DFT results

Calculations on the point defect Cs$_\text{Ba}$ in B8 BaO with r2SCAN, against HSE06's band edges yield a dopant acceptor ionization energy E$_{A}$ − E$_{V}$ of 0.39 eV and a depth ΔE of the deepest defect level from the closer of E$_{c}$ and E$_{v}$ of 0.39 eV.
Calculations on Ca$_{6}$Mg$_{23}$ (Fm$\bar{3}$m, No. 225) with BEEF-vdW yield a magnetic moment of 0.00 μ_B/atom.
With DFT-r2SCAN, we obtain for ZnBeS$_{2}$ (I$\bar{4}$2d, No. 122) a DOS effective mass of electrons m$_{de}$ of 0.43 m₀, a density of states effective mass of holes m$_{dh}$ of 1.40 m₀, a closest approach in energy of the next band to the lowest conduction band in the vicinity of the CBM of 0.58 eV, an electron effective mass in the lightest direction of 0.33 m₀, an electron effective mass in the heaviest direction of 0.81 m₀ and a splitting between the spin-up and spin-down conduction band minima of 0.00 eV.
With DFT-HSE06, we obtain for Rh4Ir2In3SbS4 (P2) a computed bandgap of 0.32 eV.
Calculations on a (100)-oriented LiCu$_{3}$TiS$_{4}$ surface (P$\bar{4}$3m, No. 215) with DFT-r2SCAN yield a γ$_{surf}$ of 0.62 J m-2.
Calculations on Mn$_{3}$WO$_{6}$ (R$\bar{3}$, No. 148) with DFT-HSE06 yield a computed lowest direct bandgap of 2.75 eV.
With DFT-r2SCAN, we obtain for Ga$_{15}$RhON$_{15}$ (Cm, No. 8) a magnetic moment of 0.00 μ_B/atom.
Calculations on CaLu$_{2}$ZrTe$_{6}$ (Fdd2, No. 43) with r2SCAN+rVV10 yield a magnetic moment of 0.00 μ_B/atom.